## trigonal Ta4CN (space group P-3m1), (01-12) surface plane
r2SCAN results
work function: 4.06 eV

## Ca5Au4 (space group P21/c), (001) surface
r²SCAN+rVV10 results
work function: 2.89 eV

## hexagonal SmAg2Zn3 (space group P6/mmm), (30-31) surface plane
r2SCAN results
work function: 3.65 eV

## orthorhombic Pd3B (space group Pnma), (031) surface plane
r2SCAN results
work function: 4.96 eV

## tetragonal YPt7Al2 (space group I4/mmm), (114) surface plane
r²SCAN+rVV10 results
work function: 4.77 eV

## tetragonal GdPt3Si (space group P4mm), (110) surface plane
r²SCAN+rVV10 results
work function: 4.27 eV

## orthorhombic Ti3C2N (space group Immm), (010) surface plane
r2SCAN results
work function: 3.69 eV

## orthorhombic FeB (space group Cmcm), (111) surface plane
r2SCAN results
work function: 5.03 eV
experiment: FeB (Pnma): work function = 3.6 eV

## AlB2-type ScB2 (space group P6/mmm), (0001) surface plane
r2SCAN results
work function: 3.26 eV
experiment: ScB2 (P6/mmm): work function = 2.9 eV (Richardson constant 4.6, thermionic emission)

## gamma''-NbNi3 (space group I4/mmm), (111) surface, no spin
r2SCAN results
work function: 4.40 eV

## orthorhombic SrCu4Ag (space group Cmmm), (131) surface plane
r2SCAN results
work function: 3.38 eV

## TbPd2Cu3 (space group P6/mmm), (11-21) surface
r2SCAN results
work function: 4.09 eV

## rhombohedral Mn6Co6Ga3Ge (space group R-3m), (11-26) surface plane
r2SCAN results
work function: 4.24 eV

## cubic Li3YIn4 (space group Im-3m), (211) surface plane
r²SCAN+rVV10 results
work function: 3.50 eV

## tetragonal NaIrIn5 (space group P4/mmm), (001) surface plane
r2SCAN results
work function: 3.31 eV

## monoclinic Ca4Rh3 (space group C2/c), (110) surface plane
r2SCAN results
work function: 2.90 eV

## orthorhombic Mn3Sn2 (space group Pnma), (101) surface plane
r2SCAN results
work function: 4.40 eV

## hexagonal BaZn3Al2 (space group P6/mmm), (11-21) surface plane
r²SCAN+rVV10 results
work function: 3.27 eV

## tetragonal LaPt2Si2 (space group P4/nmm), (111) surface plane
r2SCAN results
work function: 3.92 eV

## tetragonal Ta4FeGa (space group P4/mcc), (210) surface plane
r2SCAN results
work function: 4.09 eV

## CeOs2Si2 (space group I4/mmm), (001) surface
r2SCAN results
work function: 2.12 eV

## orthorhombic Y3Se2S (space group Immm), (105) surface plane
r²SCAN+rVV10 results
work function: 2.54 eV

## tetragonal Nb3Ga2 (space group P4/mbm), (110) surface plane
r2SCAN results
work function: 4.31 eV

## Ta4Nb4Ru (space group I4/mmm), (301) surface
r²SCAN+rVV10 results
work function: 4.67 eV